Compound & Symmetry & System & Theory & Remark & Result \\
\hline
δ-Al$_{3}$Ni$_{2}$ & P$\bar{3}$m1 & (0001) surface plane, 4.9-Å-thick slab & DFT-PBE & - & DOS near E$_{F}$ (about ±0.2 eV) 0.330 states/eV per atom \\
CoPtFeMn & P4mm & - & DFT (LDA) & - & DOS near E$_{F}$ (about ±0.2 eV) 0.875 states/eV per atom; ⟨v$_{F}$⟩ 2.510 10⁵ m/s; spin polarization near the Fermi level -47.08 %; maximum site-projected spin moment 3.396 Bohr magnetons \\
Nb$_{2}$PdS$_{3}$Se$_{3}$ & Cm & ultrathin sheet, layer count 1 & DFT-PBE & - & DOS near E$_{F}$ (about ±0.2 eV) 0.173 states/eV per atom \\
Pd$_{2}$SrGe$_{2}$ & I4/mmm & (100) surface plane, 4.4-Å-thick slab & DFT-PBEsol & - & DOS near E$_{F}$ (about ±0.2 eV) 0.739 states/eV per atom \\
TiGeSi & - & slab cut parallel to the (010) plane, approximately 8 Å thick, indexed in the ordered unit cell, with Ta on the outermost Ge sites & DFT-PBE & - & DOS near E$_{F}$ (about ±0.2 eV) 0.712 states/eV per atom \\
IrAl & R$\bar{3}$m & (11$\bar{2}$0) surface plane, 8.4-Å-thick slab & DFT (LDA) & doubtful & DOS near E$_{F}$ (about ±0.2 eV) 0.614 states/eV per atom \\
Al$_{6}$Ni$_{3}$CoRu$_{2}$ & Cmmm & (010) surface plane, 12.5-Å-thick slab & r2SCAN+rVV10 & - & DOS near E$_{F}$ (about ±0.2 eV) 0.409 states/eV per atom \\
Ti$_{2}$Hf & P$\bar{6}$m2 & (11$\bar{2}$0) surface plane, 9.3-Å-thick slab & PW91 & - & DOS near E$_{F}$ (about ±0.2 eV) 1.538 states/eV per atom \\